DFT results

- PbZr3O8 [I-42m], neutral O monovacancy (4-fold site), 24-site supercell, all Δμ = 0 relative to the elemental phases: r2SCAN+rVV10 formation energy 1.96 eV
- Pt8Co3Fe5 [Pm], neutral Pt monovacancy (site 6 of 8), 32-site supercell, all Δμ = 0 relative to the elemental phases: DFT (LDA) (remark: doubtful: it includes the strain energy of another functional's geometry) formation energy 2.95 eV